Formula & Symmetry & System & Functional & Remark & Result \\
\hline
alpha-quartz SiO2 & P3221 & lead substitutional on silicon (Pb_Si), μ_tot(q = -1) = 1 μB, μ_tot(q = -2) = 0 μB & DD-r2SCAN & other motions may carry the capture; one vibration describes it poorly; such barriers missed their lab check, and real ones can be far lower & Marcus electron-capture barrier, q = -1 0.40 eV \\
monoclinic HfO2 & - & hydrogen–nitrogen complex (H_i–N_i), spin-polarized, total moment 1 μB at charge state -1 and 0 μB at charge state -2, not the lowest-energy structure but a metastable one at charge state -2 & DD-r2SCAN & one charge is never the lowest (negative U); the same atoms are lower as another defect; the host also self-traps holes; such barriers missed their lab check, and real ones can be far lower & nonradiative hole capture barrier in the Marcus approximation, charge state -2 before capture 0.40 eV \\
diamond cubic Si & Fd-3m & Au on Si's site next to In on Si's site, net spin 1 μB at charge +1 and 2 μB at charge 0 & HSE06 hybrid DFT & the spin is unsure; such barriers missed their lab check, and real ones can be far lower & nonradiative hole capture barrier in the Marcus approximation, charge state 0 before capture 0.06 eV \\
4H-SiC & P63mc & cobalt substitutional on silicon (Co_Si), Si_h site, net magnetic moment 0 μB when the charge is +1 and 1 μB when it is 0 & HSE06 hybrid DFT & a lower electronic state was found; such barriers missed their lab check, and real ones can be far lower & Marcus electron-capture barrier, q = +1 2.02 eV; Eb,p (classical, CC diagram, q = 0 before capture) 0.08 eV; nonradiative hole capture barrier in the Marcus approximation, charge state 0 before capture 0.09 eV \\
β-Si3N4 & - & nitrogen antisite on the silicon site (N_Si), μ_tot(q = -4) = 1 μB, μ_tot(q = -5) = 0 μB & DD-r2SCAN & one charge is never the lowest (negative U); the same atoms are lower as another defect; an unsure charge correction; other motions may carry the capture; the carrier moves to other atoms on the way, and a lower barrier may exist; such barriers missed their lab check, and real ones can be far lower & nonradiative hole capture barrier in the Marcus approximation, charge state -5 before capture 2.50 eV \\